Computed values

As substituting for Si at the coincidence interface of C54 TiSi2(001) with bcc Ta(110), one solute atom per 1.18 nm², matched at 6:15 surface cells, rotated by 10.7°, Ta strained by 1.6% and 0.2%, with a the shortest axis and c the longest
functional: DFT (PBEsol)
remark: the same calculation in r2SCAN missed its lab check; an idealized interface, with no sites tried inside the Ta; the conductor would break within itself first
solute-induced change in the work of separation per solute atom in the Rice-Wang model, solute on the TiSi₂ side after fracture (negative = embrittling): -0.53 eV

copper (Fm-3m, No. 225), isolated 3.1 nm thick (111) slab, slab of 15 atomic layers, ordered F adlayer (9 atoms/nm²) on the top surface, 300 K, transport along [10-1], projected onto atomic spheres
functional: DFT (r2SCAN)
layer-resolved ballistic conductance fraction (layer 6 from the top): 6.7 %
layer-resolved ballistic conductance fraction (layer 7 from the top): 6.7 %
layer-resolved ballistic conductance fraction (layer 8 from the top): 6.7 %
layer-resolved ballistic conductance fraction (layer 9 from the top): 6.7 %
layer-resolved ballistic conductance fraction (layer 10 from the top): 6.7 %
layer-resolved ballistic conductance fraction (layer 11 from the top): 6.7 %